Formula & Case & Method & Remark & Result \\
\hline
low-density a-InGaZnO$_4$ (ρ = 5.24 g/cm³) & Zn atom (with a share of the trapped electrons; neighbours O at 1.94 and 2.07 Å; nearest metal Ga at 2.51 Å; 1.57 Å from the defect) at an O vacancy (charge 0; the missing O was bonded to 1 In, 1 Ga and 1 Zn; nearest metals Zn at 1.6 Å, Ga at 1.8 Å, In at 2.5 Å, Zn at 2.6 Å and In at 3.1 Å) & r²SCAN & such values missed their lab check; a learned potential made the glass & quadrupole coupling C_Q of ⁶⁷Zn 33.7 MHz; field-gradient asymmetry η 0.83 \\
SiMe3(NMe2) adsorbed on α-cristobalite SiO2(101) with 4.9 F per nm² & coverage 0.61 per nm², intact & ωB97M-V//r2SCAN+rVV10 & not checked against measurements & adsorption energy (negative if bound) -0.64 eV \\